Formula, Symmetry, Case, Theory, Remark, Highest zone-center phonon frequency [cm⁻¹]
spinel MnGa2O4, -, -, MACE-MPA-0 (machine-learned potential), without LO-TO splitting, 651
dhcp Pd, P63/mmc, "+3% biaxial strain in the (0001) plane, other dimensions held", DFT (PBE), without LO-TO splitting, 187